Simulation summary

C1 O4 Si1 [C2, No. 5]
functional: PBEsol
average volume per atom: 13.5 Å3/atom

Sb8Se3Te [P3m1], on the lattice of Bi8Se3Te
functional: LDA
remark: doubtful
DOS near E_F (about ±0.4 eV): 0.470 states/eV per atom